Computed values

formula & symmetry & system & functional & remark & net spin magnetic moment per cell [Bohr magnetons] & maximum local spin moment [Bohr magnetons] \\
\hline
Sn3GeSi6 & R3m & In substituting for Sn (site 2 of 3), 1 in 12 & HSE06 & doubtful & 0.000 & 0.000 \\
alpha-PbO2-type SnO2 & Pbcn & Lu substituting for Sn, 25% Lu & TASK & - & 1 & 0.226 \\
ordered In0.375Ga0.625Se0.5S0.5 & P1, No. 1 & As(S) (site 2 of 4), site fraction 1/8 & HSE06+D3(BJ) & doubtful & 0.500 & 0.140 \\
wurtzite InN & P63mc & Co substituting for In, 1 in 18 & r²SCAN & - & 4.075 & 2.813 \\